Task: estimate the r²SCAN shifted to the HSE06 gap result for BaMgO2 [Cmcm, orthorhombic].
Answer: refractive index at 589 nm for light polarized along a 1.88, n (E ∥ b, λ = 589 nm) 1.89 and refractive index for 589 nm light polarised parallel to the c-axis 1.87